Al₂ScBN₄ (P2/m) was studied in HSE06, where its ⟨dNN⟩ (Sc site, 6-fold coordination) equals 2.148 Å.

NbScSr₂O₆ (C2/m) was studied in HSE06, where its ⟨dNN⟩ (Sc site, 6-fold coordination) equals 2.097 Å.

Within r2SCAN, lead scandium niobate (Pb₂ScNbO₆) (C2/m) is found to have a ⟨dNN⟩ (Sc site, 6-fold coordination) of 2.115 Å.

Within PBEsol, ordered Sc₀.₅Al₀.₅N (C2/m) is found to have a ⟨dNN⟩ (Sc site, 6-fold coordination) of 2.181 Å.

ordered GaScSe₁.₅Te₁.₅ (P2/m) was studied in r²SCAN+D3(BJ), where its ⟨dNN⟩ (Sc site, 6-fold coordination) equals 2.782 Å.

SnSc₄Te₄ (C2/m) was studied in r2SCAN, where its ⟨dNN⟩ (Sc site, 6-fold coordination) equals 2.943 Å.

Within r2SCAN, ScY₃Ca₂O₈ (Cm) is found to have a ⟨dNN⟩ (Sc site, 6-fold coordination) of 2.178 Å.